DFT results

NbSi5C6 (P3m1) was studied in r2SCAN+SOC, where its formation energy equals -0.20 eV per atom.
Within MACE-MPA-0 (machine-learned potential), the tantalum niobium nitride TaNb2N3 (P6_3mc) is found to have a formation energy of -0.80 eV per atom.
Within r2SCAN+SOC, intermetallic La2PtZn (Amm2) is found to have a formation energy of -0.77 eV per atom.
Within r²SCAN, intermetallic CaMnSn (P4/nmm) is found to have a formation energy of -0.55 eV per atom.
Mo6GeSi2 (P-62m) was studied in r²SCAN, where its formation energy equals -0.14 eV per atom.
Within r²SCAN, intermetallic La2Ru4ZnSn3 (P-4m2) is found to have a formation energy of -0.32 eV per atom.
intermetallic Zr3Rh2AuAl3 (P-62m) was studied in SCAN, where its formation energy equals -0.98 eV per atom.
MgV2S4O2 (Cm) was studied in LDA (remark: doubtful: it includes the strain energy of another functional's geometry), where its formation energy equals -1.37 eV per atom.
Within HSE06+D3(BJ), the gallium aluminum selenide Ga7AlSe8 (P3m1) is found to have a formation energy of -0.69 eV per atom.
Within MACE-MPA-0 (machine-learned potential), the strontium arsenide SrAs2 (P2_1/m) is found to have a formation energy of -0.75 eV per atom.
Within r²SCAN, the yttrium nickel indium silicide YNiInSi2 (I-4m2) is found to have a formation energy of -0.39 eV per atom.
intermetallic Au2Cu (I4/mcm) was studied in LDA, where its formation energy equals 0.04 eV per atom.
the tantalum niobium titanium carbide TaNb2TiC4 (P3m1) was studied in HSE06, where its formation energy equals -0.26 eV per atom.
the yttrium silver arsenide YAgAs (P-6m2) was studied in LDA, where its formation energy equals -0.77 eV per atom.
the sodium lanthanum bismuth selenide Na2LaBiSe4 (P2/m) was studied in PBEsol, where its formation energy equals -1.22 eV per atom.
Ru2Pt3Ag (P4/mmm) was studied in vdW-DF2 (remark: doubtful: it includes the strain energy of another functional's geometry), where its formation energy equals 0.20 eV per atom.
Ba2SrCa7Mg2 (I4mm) was studied in MACE-MPA-0 (machine-learned potential), where its formation energy equals -0.01 eV per atom.
the cesium lanthanum oxide CsLaO2 (P6_3/mmc) was studied in PBEsol, where its formation energy equals -2.64 eV per atom.
Within PET-MAD-S 1.6 (machine-learned potential), CaBeSi2As4 (I-4) is found to have a formation energy of -0.29 eV per atom.
Within PET-MAD-S 1.6 (machine-learned potential), the lead zinc telluride Pb3Zn2Te5 (I-4m2) is found to have a formation energy of -0.34 eV per atom.
intermetallic TaRuNiCu (Pmmm) was studied in r2SCAN+rVV10, where its formation energy equals -0.22 eV per atom.
Hg3PI3 (Pm) was studied in PET-OMAD-S (machine-learned potential), where its formation energy equals -0.29 eV per atom.
LiAgB2Se4 (I-4) was studied in PBEsol, where its formation energy equals -0.32 eV per atom.
ZrNbSi2Sb2 (P4mm) was studied in HSE06, where its formation energy equals -0.61 eV per atom.
RuNi2Al2Ge (I4/mmm) was studied in r²SCAN, where its formation energy equals -0.50 eV per atom.
Within PET-OMAD-S (machine-learned potential), intermetallic BaSr2La (P4/mmm) (remark: doubtful: it relaxed to a cell whose proportions differ from the given one's by over 8%) is found to have a formation energy of 0.19 eV per atom.
Within HSE06, TaSi5C4Ge2 (P3m1) is found to have a formation energy of 0.22 eV per atom.
Within PET-OMat-S (machine-learned potential), CaGe2Te3 (Immm) is found to have a formation energy of -0.56 eV per atom.
intermetallic Nb8CuAg3 (I4mm) was studied in LDA (remark: doubtful: it includes the strain energy of another functional's geometry), where its formation energy equals 0.11 eV per atom.
Sc2H2ClBr3 (P3m1) was studied in LDA, where its formation energy equals -1.87 eV per atom.
Na2Ta2SeS3 (P3m1) was studied in PET-OMat-S (machine-learned potential), where its formation energy equals -1.11 eV per atom.
Within r2SCAN+rVV10, H6O2ICl (R3m) is found to have a formation energy of -0.87 eV per atom.